{"formula": "MgCr5Se8", "sg": "No. 119", "case": "vanadium-on-chromium substitution (4-fold site), 1 in 10", "xc": "PBEsol", "substitution energy [eV]": -0.30}
{"formula": "Ga5AlAsSb5", "sg": "No. 156", "case": "In_Ga (site 2 of 5), 1 in 15", "xc": "LDA", "remark": "doubtful: it includes the strain energy of another functional's geometry", "substitution energy [eV]": 0.19}
{"formula": "Ti2ZnSn", "sg": "I4/mmm", "case": "Ta substituting for Ti, 1 in 18", "xc": "PBEsol", "substitution energy [eV]": 0.71}
{"formula": "Nb2GaC MAX phase", "sg": "P63/mmc", "case": "N substituting for C, 1 in 8", "xc": "PET-MAD-S 1.6 (machine-learned potential)", "substitution energy [eV]": -0.76}
{"formula": "Mg2ScNbO6", "sg": "No. 146", "case": "S_O (site 1 of 2), 1 in 24", "xc": "HSE06", "substitution energy [eV]": 4.47}
{"formula": "NbAu2", "sg": "No. 191", "case": "W_Nb, 1 in 9", "xc": "OFR2", "remark": "doubtful: it includes the strain energy of another functional's geometry", "substitution energy [eV]": 1.98}
{"formula": "silver tetracyanoborate", "sg": "No. 215", "case": "Y_Ag, 1 in 4", "xc": "HSE06", "remark": "doubtful: it includes the strain energy of another functional's geometry", "substitution energy [eV]": -1.38}
{"formula": "InAl5P3Sb3", "sg": "No. 156", "case": "Zn_In, 1 in 4", "xc": "LDA", "remark": "doubtful: it includes the strain energy of another functional's geometry", "substitution energy [eV]": -0.49}